PdHgRb$_2$F$_6$ (I4/m)
functional: DFT-r2SCAN
cell volume per atom: 17.2 Å3/atom

K$_2$S$_3$O$_{10}$ (C2)
functional: DFT-r2SCAN
cell volume per atom: 15.6 Å3/atom

LuGaB$_2$O$_6$ (R-3)
functional: DFT-PBE
cell volume per atom: 10.2 Å3/atom

Au$_3$Tl$_4$Te$_4$ (P2/m)
functional: r2SCAN+rVV10
cell volume per atom: 30.5 Å3/atom